## Li2PdO2 (Immm)
DFT-r2SCAN results
mean Bader basin volume (Li): 3.0 Å³
mean Bader basin volume (Pd): 18.9 Å³
mean Bader basin volume (O): 13.3 Å³